Computed values

With HSE06 hybrid DFT, we obtain for the Ti-Y pair (Ti$_{Al}$–Y$_{Al}$) in wurtzite AlN (P6$_3$mc) (ground-state configuration in each charge state) (remark: not checked against measurements) a CTL (0/-1) referenced to the valence band edge, cell volume changed hydrostatically by -1.5% of 4.890 eV, a CTL (0/-1) referenced to the valence band edge, cell volume changed hydrostatically by +1.5% of 4.813 eV, a (0/-1) charge transition level above the VBM at -2% biaxial strain in the (001) plane of 5.220 eV, a (0/-1) charge transition level above the VBM at +2% biaxial strain in the (001) plane of 4.500 eV, a Fermi level above E$_V$ at which the stable charge state changes between 0 and -1, for the lowest-energy defect orientation at -1% strain under uniaxial stress along [100] of 4.925 eV and a Fermi level above E$_V$ at which the stable charge state changes between 0 and -1, for the lowest-energy defect orientation at +1% strain under uniaxial stress along [100] of 4.793 eV.